According to DFT (PBEsol), chalcopyrite AgAlS2 [I-42d] has a formation energy of -0.77 eV per atom.
At the mBEEF level, Cu₂O₅Sr₂ [#55] (uniaxial strain ∥ [001]: -3%) shows a D(E) averaged from about 0.4 eV below to about 0.4 eV above E_F of 0.326 states/eV per atom.